Compound; Symmetry; Case; Functional; Remark; Result; lab value
Co3NiSi8; Pm-3m; -; DFT (PBEsol); -; density of states within about 0.4 eV of the Fermi energy 0.280 states/eV per atom; -
Ga2AlAs3; Cmc21; (010) surface, 10.4 Å film; DFT-LDA; -; VBM depth below vacuum 5.2 eV; -
PbSnSSe; R3m; -; DFT (PBEsol); -; "G_Hill 32.14 GPa; Young's modulus (Voigt–Reuss–Hill average) 80.73 GPa; C11 95.64 GPa; C12 27.83 GPa; C13 41.95 GPa; C33 81.29 GPa"; -
WMo2S2Se4; Cm; sheet, 2 layers; HSE06@PBE; doubtful; electron affinity χ 3.5 eV; -
Cd₃SSe₂(112̄0) surface; P3̄m1; thickness t = 3.9 Å; RPBE; -; electron affinity χ 3.9 eV; -
SnGeSiN4; Cm; neutral Ge-on-Sn antisite, 28-atom cell, from the pure elements; TPSS; doubtful: it includes the strain energy of another functional's geometry; energy of formation -0.9 eV; -
rhombohedral WS₂; -; freestanding sheet, 1 monolayer; r2SCAN+rVV10; -; average electron effective mass 0.30 m₀; -
AlCu; P6̄m2; -; DFT-LDA; -; formation energy per atom -0.1 eV atom⁻¹; AlCu (η2, C2/m): formation enthalpy = -39.9 kJ/mol
theta-TaN(112̄0) surface; -; thickness t = 10.2 Å; DFT (PBE); doubtful: it includes the strain energy of another functional's geometry; surface energy per unit area 3.1 J m⁻²; -
NbMoSe₄; Pmma; freestanding sheet, 1 monolayer; r2SCAN+D3(BJ)-ATM; -; energy of cleavage 0.4 J m⁻²; -
SnSi2Ge3; P3m1; (11-20) surface, 4.0 Å film, hydrogen-capped; DFT (PBEsol); -; electron affinity χ 3.0 eV; -
LaScY₂O₆; Cm; -; MACE-MPA-0+D3(BJ) (machine-learned potential); -; V/N 14 Å3/atom; -